Relaxed structures from a DFT study of Te on As's site at the As core of the perfect 60° dislocation in GaAs (F-43m)

They can include metastable forms and reference structures, such as a clean host or a free molecule. Learned potentials proposed many of the starting structures, and made any amorphous part.

The defect in the dipole's cell (As287Ga288Te, charge +1), relaxed in r2SCAN:
576
Lattice="18.9511 -19.7375 -0.8986 22.6495 19.7375 0.508 0 0 16.0337" pbc="T T T"
As 24.825 -0.433 -0.227
As 23.019 -3.707 0.015
Ga 18.344 -2.879 0.001
Ga 25.325 -2.869 0.016
Ga 23.183 -6.17 0.143
As 16.108 -3.755 0.088
As 20.637 -16.856 0.209
Ga 23.01 -16.015 0.2
As 23.185 -13.552 0.235
As 25.606 -10.27 0.232
Ga 20.928 -9.45 0.223
As 20.877 -6.99 0.165
As 27.96 -6.92 0.208
Ga 16.273 -6.196 0.226
As 30.339 -3.435 0.19
Ga 16.121 -16.036 0.268
As 16.276 -13.582 0.327
Ga 25.547 -12.758 0.251
Ga 18.578 -12.739 0.266
As 18.625 -10.284 0.268
Ga 27.953 -9.438 0.272
Ga 30.302 -5.991 0.273
Ga 14.072 -9.486 0.386
As 14.018 -7.063 0.39
Ga 11.664 -3.025 0.404
As 11.143 -0.652 0.37
As 11.788 -10.292 0.51
Ga 32.878 -2.739 0.494
Ga 9.481 -6.407 0.607
As 7.161 -7.055 0.721
As 9.495 -4.019 0.695
As 40.423 -0.436 0.665
As 33.503 -0.318 0.738
Ga 35.912 0.445 0.693
As 36.46 2.867 0.838
Ga 5.161 -2.866 0.855
Ga 7.981 0.423 0.873
Ga 1.19 0.447 1.049
Ga 32.138 3.969 1.008
Ga 34.445 7.039 0.96
As 5.643 -0.431 1.057
As 8.794 2.77 1.12
As 29.903 3.111 1.143
As 32.132 6.358 1.06
Ga 27.562 7.072 1.239
Ga 29.814 10.272 1.162
Ga 11.37 3.455 1.261
As 11.311 6.002 1.251
Ga 13.654 6.924 1.328
As 13.657 9.444 1.276
As 27.522 9.493 1.256
Ga 16.004 10.271 1.349
Ga 22.974 10.28 1.35
Ga 25.329 13.586 1.336
Ga 25.447 3.742 1.412
As 18.407 6.153 1.409
As 25.314 6.187 1.352
Ga 20.714 6.982 1.404
As 20.67 9.444 1.376
As 23.026 12.737 1.379
As 16.064 12.759 1.355
Ga 18.425 13.556 1.397
As 25.496 16.041 1.416
As 14.453 -0.548 1.55
As 16.257 2.836 1.465
As 23.212 2.86 1.505
Ga 18.561 3.688 1.493
As 18.621 16.021 1.458
Ga 20.995 16.864 1.466
Ga 16.685 0.389 1.669
Ga 23.623 0.422 1.734
As 21.366 -0.44 1.752
As 28.275 -0.358 1.774
As 19.524 -3.716 2.027
Ga 21.8 -2.88 1.989
As 26.607 -3.656 2.065
Ga 14.948 -2.935 2.078
Ga 28.951 -2.77 2.122
Ga 30.269 0.904 2.066
Ga 19.531 -16.018 2.223
Ga 22.035 -12.729 2.241
As 22.093 -10.265 2.23
Ga 24.422 -9.449 2.226
As 17.425 -7.014 2.23
As 24.391 -6.974 2.163
Ga 19.703 -6.17 2.161
Ga 26.718 -6.136 2.188
As 17.198 -16.882 2.259
As 19.707 -13.561 2.263
Ga 15.182 -12.732 2.345
As 29.118 -10.318 2.295
Ga 17.485 -9.46 2.277
As 31.477 -6.887 2.308
As 15.202 -10.298 2.375
Ga 12.876 -6.277 2.41
As 12.763 -3.86 2.39
Ga 10.642 -9.53 2.538
Ga 33.855 -6.122 2.454
As 34.015 -3.637 2.505
As 10.618 -7.129 2.596
Ga 36.451 -2.863 2.569
As 36.968 -0.432 2.687
Ga 39.348 0.422 2.678
Ga 6.065 -6.226 2.75
As 6.131 -3.785 2.848
Ga 8.459 -3.278 2.755
Ga 32.571 0.73 2.785
Ga 35.463 3.788 2.862
As 35.541 6.209 2.943
As 2.267 -0.411 3.049
As 33.172 3.086 2.98
Te 9.104 -0.684 3.07
Ga 4.633 0.463 3.085
As 5.187 2.88 3.107
Ga 7.625 3.629 3.134
Ga 30.997 7.113 3.087
As 30.966 9.516 3.144
Ga 28.761 3.904 3.165
As 7.756 6.117 3.161
As 28.718 6.311 3.226
Ga 10.137 6.891 3.235
As 12.672 2.709 3.313
As 24.112 9.454 3.347
Ga 12.489 10.319 3.26
Ga 26.392 10.299 3.277
As 26.418 12.736 3.325
Ga 13.21 0.257 3.448
As 26.598 2.914 3.422
Ga 14.999 3.642 3.426
As 14.881 6.125 3.357
As 21.884 6.159 3.413
Ga 17.211 6.968 3.399
Ga 24.162 7.005 3.361
As 17.181 9.445 3.363
Ga 19.511 10.264 3.381
As 19.573 12.73 3.398
Ga 21.901 13.564 3.394
Ga 24.431 16.891 3.439
As 19.769 2.858 3.523
Ga 22.043 3.704 3.494
As 22.098 16.023 3.459
As 17.903 -0.446 3.723
Ga 20.164 0.412 3.715
Ga 27.045 0.498 3.725
As 24.825 -0.433 3.782
As 23.019 -3.707 4.023
Ga 18.344 -2.88 4.01
Ga 25.325 -2.869 4.025
As 16.108 -3.757 4.101
As 20.638 -16.856 4.219
Ga 23.011 -16.014 4.222
As 23.185 -13.551 4.246
As 25.607 -10.271 4.24
Ga 20.928 -9.45 4.232
As 20.877 -6.99 4.173
As 27.96 -6.92 4.216
Ga 16.274 -6.198 4.234
Ga 23.183 -6.17 4.151
As 30.338 -3.435 4.198
Ga 16.121 -16.035 4.277
As 16.276 -13.582 4.335
Ga 25.548 -12.759 4.261
Ga 18.578 -12.739 4.275
As 18.625 -10.284 4.276
Ga 27.954 -9.438 4.28
Ga 30.302 -5.991 4.282
Ga 14.072 -9.486 4.394
As 14.018 -7.063 4.398
Ga 11.698 -3.061 4.436
As 11.788 -10.293 4.519
Ga 32.877 -2.739 4.503
Ga 9.486 -6.385 4.634
As 11.304 -0.663 4.556
As 7.167 -7.046 4.731
As 40.424 -0.435 4.672
As 33.5 -0.317 4.746
Ga 35.911 0.445 4.702
As 9.503 -3.992 4.761
As 36.46 2.867 4.846
Ga 5.174 -2.854 4.895
Ga 32.138 3.969 5.016
Ga 34.446 7.039 4.968
As 5.698 -0.423 5.091
Ga 1.19 0.447 5.058
As 32.132 6.358 5.068
Ga 8.076 0.424 5.231
As 8.815 2.791 5.158
As 29.903 3.111 5.152
Ga 27.564 7.075 5.248
Ga 29.817 10.279 5.171
Ga 11.381 3.465 5.287
As 11.316 6.008 5.263
Ga 13.657 6.928 5.339
As 13.659 9.447 5.285
As 27.525 9.497 5.265
Ga 25.332 13.589 5.349
Ga 25.448 3.743 5.421
As 18.408 6.154 5.418
As 25.316 6.189 5.361
Ga 20.715 6.983 5.412
As 20.671 9.445 5.385
Ga 16.005 10.273 5.358
Ga 22.975 10.281 5.359
As 23.029 12.739 5.388
As 16.065 12.76 5.363
Ga 18.426 13.557 5.405
As 25.507 16.045 5.427
As 16.258 2.838 5.476
As 23.213 2.861 5.513
Ga 18.562 3.69 5.502
As 18.622 16.021 5.466
Ga 20.995 16.865 5.474
As 14.469 -0.545 5.587
Ga 16.702 0.395 5.687
Ga 23.623 0.423 5.742
As 21.367 -0.439 5.761
As 28.274 -0.357 5.783
As 19.525 -3.716 6.036
Ga 21.8 -2.88 5.997
As 26.607 -3.656 6.073
Ga 14.951 -2.938 6.093
Ga 28.951 -2.77 6.131
Ga 30.269 0.905 6.074
Ga 19.53 -16.018 6.232
As 22.093 -10.264 6.238
Ga 24.422 -9.449 6.234
As 17.425 -7.014 6.239
As 24.391 -6.974 6.171
Ga 19.702 -6.17 6.169
Ga 26.718 -6.136 6.196
As 17.197 -16.882 6.267
As 19.708 -13.561 6.271
Ga 22.035 -12.727 6.251
As 29.119 -10.315 6.304
Ga 17.485 -9.46 6.285
As 31.478 -6.886 6.317
Ga 15.181 -12.731 6.354
As 15.202 -10.297 6.383
Ga 12.884 -6.289 6.429
As 12.774 -3.877 6.43
Ga 10.642 -9.532 6.547
Ga 33.856 -6.121 6.463
As 34.016 -3.637 6.513
As 10.622 -7.133 6.611
Ga 36.452 -2.862 6.577
As 36.969 -0.432 6.694
Ga 39.349 0.422 6.685
Ga 6.074 -6.214 6.761
Ga 8.459 -3.103 6.802
Ga 32.57 0.731 6.795
As 6.16 -3.779 6.867
Ga 35.462 3.788 6.87
As 33.171 3.086 6.989
As 35.541 6.21 6.951
As 9.056 -0.74 7.143
As 2.263 -0.411 7.056
Ga 4.632 0.45 7.099
As 5.196 2.875 7.119
Ga 30.996 7.113 7.095
Ga 7.638 3.649 7.165
Ga 28.761 3.905 7.173
As 7.755 6.131 7.176
As 28.718 6.312 7.235
Ga 10.139 6.896 7.247
As 30.966 9.516 7.153
As 12.676 2.709 7.328
Ga 12.489 10.322 7.269
Ga 26.395 10.304 7.285
As 26.426 12.741 7.335
As 26.599 2.914 7.431
Ga 14.999 3.642 7.439
As 14.882 6.125 7.366
As 21.885 6.161 7.421
Ga 17.211 6.969 7.408
Ga 24.163 7.007 7.369
As 17.182 9.445 7.371
As 24.114 9.457 7.355
Ga 19.511 10.264 7.389
As 19.573 12.73 7.406
Ga 21.901 13.565 7.402
Ga 24.431 16.891 7.448
Ga 13.163 0.244 7.462
As 19.769 2.859 7.532
Ga 22.044 3.705 7.502
As 22.098 16.023 7.467
As 17.909 -0.445 7.738
Ga 20.169 0.414 7.726
Ga 27.045 0.498 7.734
As 24.825 -0.432 7.79
As 23.019 -3.706 8.031
Ga 18.347 -2.88 8.02
Ga 25.325 -2.869 8.033
As 16.112 -3.756 8.114
As 20.639 -16.856 8.227
Ga 23.014 -16.016 8.227
As 25.606 -10.266 8.25
Ga 20.927 -9.449 8.24
As 20.877 -6.989 8.182
As 27.96 -6.918 8.225
Ga 16.275 -6.198 8.245
Ga 23.183 -6.169 8.159
As 30.339 -3.434 8.206
Ga 16.12 -16.035 8.284
As 16.275 -13.582 8.343
As 23.186 -13.551 8.254
Ga 25.547 -12.753 8.274
Ga 18.577 -12.738 8.283
As 18.625 -10.283 8.284
Ga 27.954 -9.436 8.289
Ga 30.302 -5.99 8.29
Ga 14.074 -9.49 8.406
As 14.022 -7.069 8.415
Ga 11.654 -3.023 8.44
As 11.155 -0.644 8.428
As 11.789 -10.293 8.528
Ga 32.878 -2.738 8.511
Ga 9.477 -6.377 8.638
As 7.164 -7.051 8.741
As 40.423 -0.435 8.68
Ga 35.911 0.444 8.709
As 9.479 -3.992 8.758
As 33.502 -0.317 8.754
Ga 5.167 -2.853 8.895
As 36.46 2.867 8.854
Ga 32.138 3.969 9.024
Ga 34.445 7.039 8.977
As 5.704 -0.435 9.093
Ga 8.124 0.342 9.107
Ga 1.19 0.447 9.066
As 32.132 6.358 9.076
As 8.819 2.75 9.157
As 29.903 3.11 9.16
Ga 29.815 10.277 9.18
Ga 11.36 3.459 9.289
As 11.316 6.006 9.271
Ga 13.654 6.927 9.346
Ga 27.563 7.074 9.257
As 13.659 9.447 9.293
As 27.523 9.495 9.273
Ga 25.447 3.743 9.429
As 18.408 6.154 9.426
As 25.315 6.188 9.37
Ga 20.714 6.983 9.421
As 20.671 9.444 9.393
Ga 16.004 10.273 9.366
Ga 22.975 10.281 9.367
As 23.028 12.738 9.396
As 16.065 12.761 9.371
Ga 18.425 13.557 9.413
Ga 25.331 13.588 9.356
As 25.503 16.042 9.435
As 16.258 2.837 9.485
As 23.213 2.861 9.522
Ga 18.561 3.689 9.511
As 18.621 16.021 9.474
Ga 20.994 16.865 9.481
As 14.454 -0.544 9.579
Ga 16.683 0.391 9.692
As 21.368 -0.439 9.772
As 28.275 -0.358 9.79
Ga 23.624 0.423 9.752
As 19.526 -3.715 10.046
Ga 21.802 -2.88 10.006
As 26.607 -3.655 10.082
Ga 14.941 -2.932 10.097
Ga 28.952 -2.77 10.139
Ga 30.269 0.904 10.083
Ga 19.529 -16.017 10.238
As 22.092 -10.263 10.246
Ga 24.421 -9.445 10.242
As 17.427 -7.014 10.249
As 24.39 -6.971 10.18
Ga 19.704 -6.17 10.179
Ga 26.718 -6.135 10.204
As 17.196 -16.882 10.275
As 19.707 -13.56 10.279
Ga 22.034 -12.726 10.257
As 29.119 -10.316 10.312
Ga 17.486 -9.461 10.295
As 31.477 -6.886 10.325
Ga 15.183 -12.734 10.363
As 15.204 -10.3 10.394
Ga 12.876 -6.272 10.431
As 12.759 -3.859 10.419
Ga 33.855 -6.122 10.471
As 34.015 -3.637 10.522
Ga 10.641 -9.527 10.554
As 10.618 -7.127 10.613
Ga 36.451 -2.863 10.585
As 36.966 -0.432 10.702
Ga 39.345 0.423 10.691
Ga 6.073 -6.21 10.768
Ga 8.461 -3.098 10.803
Ga 32.571 0.73 10.802
As 6.16 -3.777 10.869
Ga 35.463 3.786 10.878
As 33.172 3.085 10.997
As 35.542 6.207 10.959
As 9.056 -0.732 11.113
As 2.265 -0.413 11.062
Ga 4.638 0.444 11.091
As 5.197 2.869 11.123
Ga 30.997 7.113 11.104
Ga 7.644 3.629 11.153
Ga 28.762 3.903 11.182
As 7.757 6.118 11.178
As 28.719 6.311 11.243
As 30.966 9.515 11.161
As 12.67 2.708 11.329
Ga 10.137 6.895 11.252
Ga 12.489 10.321 11.276
Ga 26.394 10.304 11.293
As 26.426 12.741 11.342
As 26.599 2.914 11.439
Ga 14.993 3.641 11.444
As 14.881 6.125 11.374
As 21.884 6.16 11.43
Ga 17.21 6.968 11.416
Ga 24.163 7.007 11.378
As 17.181 9.445 11.379
As 24.113 9.456 11.364
Ga 19.51 10.264 11.397
As 19.572 12.729 11.414
Ga 21.9 13.564 11.41
Ga 13.153 0.241 11.456
As 19.769 2.859 11.54
Ga 22.043 3.705 11.511
As 22.095 16.023 11.475
Ga 24.427 16.891 11.453
As 17.902 -0.445 11.742
Ga 20.163 0.413 11.734
Ga 27.046 0.498 11.742
As 24.826 -0.432 11.799
As 23.02 -3.706 12.041
Ga 18.344 -2.879 12.027
Ga 25.325 -2.869 12.042
As 16.108 -3.755 12.116
As 20.636 -16.856 12.232
Ga 23.011 -16.015 12.224
Ga 20.928 -9.449 12.249
As 20.877 -6.989 12.191
As 27.96 -6.919 12.233
Ga 23.183 -6.169 12.169
As 30.339 -3.435 12.215
Ga 16.12 -16.036 12.294
As 23.184 -13.551 12.259
Ga 25.546 -12.753 12.271
Ga 18.578 -12.739 12.292
As 18.625 -10.284 12.294
As 25.605 -10.267 12.255
Ga 27.953 -9.437 12.296
Ga 16.273 -6.196 12.252
Ga 30.302 -5.991 12.298
As 16.276 -13.583 12.353
Ga 14.073 -9.486 12.411
As 14.018 -7.063 12.416
Ga 11.652 -3.021 12.439
As 11.145 -0.647 12.412
As 11.789 -10.295 12.532
Ga 32.877 -2.739 12.52
Ga 9.475 -6.377 12.642
As 7.163 -7.053 12.746
As 40.417 -0.436 12.686
Ga 35.911 0.444 12.719
As 9.478 -3.993 12.76
As 33.501 -0.317 12.763
Ga 5.161 -2.855 12.892
As 36.46 2.867 12.863
Ga 32.138 3.969 13.033
Ga 34.446 7.037 12.984
As 5.702 -0.438 13.095
Ga 8.122 0.342 13.073
Ga 1.18 0.448 13.064
As 32.132 6.357 13.085
As 8.816 2.75 13.16
As 29.903 3.11 13.169
Ga 29.815 10.276 13.187
Ga 11.356 3.458 13.289
As 11.315 6.005 13.276
Ga 27.563 7.074 13.265
As 13.658 9.446 13.302
As 27.523 9.494 13.281
Ga 25.447 3.743 13.438
As 18.407 6.153 13.434
As 25.315 6.187 13.378
Ga 13.653 6.926 13.353
Ga 20.713 6.983 13.429
As 20.67 9.444 13.401
Ga 16.004 10.272 13.375
Ga 22.974 10.28 13.375
As 23.027 12.737 13.404
As 16.064 12.76 13.38
Ga 18.424 13.556 13.421
Ga 25.329 13.587 13.362
As 25.499 16.04 13.441
As 16.256 2.835 13.49
As 23.212 2.86 13.53
Ga 18.559 3.688 13.519
As 18.62 16.021 13.483
Ga 20.992 16.864 13.488
As 14.449 -0.544 13.579
Ga 16.68 0.388 13.698
As 21.367 -0.439 13.778
As 28.275 -0.358 13.8
Ga 23.623 0.422 13.759
Ga 21.8 -2.88 14.014
As 19.525 -3.715 14.053
As 26.607 -3.656 14.09
Ga 14.942 -2.931 14.101
Ga 28.952 -2.77 14.148
Ga 30.269 0.904 14.092
Ga 19.53 -16.019 14.246
As 24.391 -6.974 14.189
Ga 19.702 -6.17 14.187
Ga 26.718 -6.136 14.213
As 17.197 -16.883 14.284
As 19.708 -13.562 14.288
Ga 22.035 -12.728 14.265
As 22.093 -10.264 14.255
As 29.119 -10.316 14.32
Ga 17.485 -9.46 14.303
Ga 24.422 -9.449 14.251
As 17.425 -7.014 14.255
As 31.477 -6.887 14.334
Ga 15.181 -12.731 14.371
As 15.202 -10.297 14.401
Ga 12.877 -6.275 14.436
As 12.761 -3.861 14.417
Ga 33.855 -6.122 14.479
As 34.016 -3.637 14.531
Ga 10.643 -9.536 14.558
As 10.622 -7.138 14.611
Ga 36.452 -2.863 14.594
As 36.969 -0.432 14.712
Ga 39.349 0.422 14.703
Ga 6.072 -6.217 14.773
Ga 8.451 -3.103 14.794
Ga 32.571 0.731 14.812
As 6.154 -3.782 14.867
Ga 35.463 3.788 14.887
As 33.172 3.086 15.006
As 35.541 6.21 14.968
As 9.066 -0.736 15.087
As 2.245 -0.412 15.064
Ga 4.605 0.452 15.07
As 5.188 2.873 15.124
Ga 7.631 3.649 15.14
Ga 30.996 7.112 15.112
Ga 28.761 3.903 15.19
As 7.753 6.13 15.181
As 30.966 9.514 15.169
As 12.672 2.709 15.331
As 28.718 6.31 15.251
Ga 10.137 6.894 15.257
Ga 12.489 10.32 15.285
Ga 26.393 10.302 15.301
As 26.424 12.739 15.35
As 26.598 2.913 15.448
As 14.88 6.124 15.381
As 21.884 6.16 15.438
Ga 17.21 6.968 15.425
Ga 24.162 7.006 15.386
As 17.18 9.444 15.388
As 24.113 9.455 15.372
Ga 19.51 10.263 15.406
As 19.571 12.729 15.423
Ga 21.899 13.563 15.418
Ga 13.159 0.247 15.46
As 19.768 2.859 15.548
Ga 14.997 3.64 15.451
Ga 22.043 3.704 15.519
As 22.093 16.022 15.483
Ga 24.424 16.888 15.458
As 17.903 -0.445 15.748
Ga 20.164 0.413 15.741
Ga 27.045 0.498 15.751
